Simulation summary

Calculations on CaCuPtSi2 (I-4m2) with DFT-r2SCAN yield a field gradient Vzz (Ca) of -0.32 ×10²¹ V/m², a field gradient's asymmetry (Ca) of 0.00, a quadrupole coupling size (Ca) of 0.320 MHz, a highest NQR line (Ca) of 0.069 MHz, a field gradient Vzz (Cu) of 0.81 ×10²¹ V/m² and a field gradient's asymmetry (Cu) of 0.00.

Calculations on InPd8Sr3 (R3m) with DFT-r2SCAN yield an elastic constant (C11) of 133 GPa, an elastic constant (C12) of 78.3 GPa, an elastic constant (C13) of 72.8 GPa, an elastic constant (C33) of 153 GPa, an elastic constant (C44) of 24.7 GPa and an elastic constant (C14) of -0.1 GPa.

With r2SCAN+rVV10, we obtain for As4Au2Ba3Zn2 (P-3m1) a bulk modulus of 60 GPa.

With DFT-r2SCAN, we obtain for Si3Zr5 (I4/mcm) a mean Bader basin volume (Zr) of 16.7 Å³ and a mean Bader basin volume (Si) of 23.2 Å³.